First-principles data

DFT (r2SCAN) predicts that AlIn₃Zn₂Zr₆ (I4mm, tetragonal) has an enthalpy of formation of -0.4 eV atom⁻¹.
r²SCANh predicts that AgBr₂Li₃ (I4/mmm, tetragonal) has a calculated lowest direct band-gap energy E_dir of 0.800 eV.